According to r2SCAN+rVV10, the (110) surface of Tl2HgSiTe4 (I-42m) (remark: may be polar) has a specific surface energy of 0.5 J/m^2.
At the r2SCAN (on a learned potential's structures, which DFT didn't relax again where its forces were small, with any size correction from that potential's own relaxations) level, In2Ti2O7 (C2/m) shows a 3D migration barrier of interstitial H of 0.618 eV.